zinc-blende AlAs in F-43m, Ru on Al's site, charge +1 by DFT (r2SCAN) => d_Ru–As (4 nearest As) 2.39 Å, Ru–As stretching force constant for the 4 nearest As neighbors 8.8 eV/Å²